monoclinic ordered LiAs₀.₅P₀.₅ (No. 14) was studied in DFT (r2SCAN), where its formation energy equals -0.58 eV per atom.

Within r2SCAN+rVV10, from the optical spectrum, trigonal Ba₂Y₃Te₄F₂ (No. 164) is found to have a plasma energy of the free electrons of 3.19 eV.